DFT results

With HSE06+D3(BJ)//r2SCAN+rVV10, we obtain for Cu_4 supported on non-terminated Si(100) with a p(2×2) buckled-dimer structure (lowest form found, unreacted with the surface) (remark: the same calculation in r2SCAN+rVV10 missed its lab check) a binding energy per atom relative to free atoms (positive = bound) of 3.22 eV and a fragmentation energy, N → 2 + 2 atoms, both fragments adsorbed of 0.73 eV.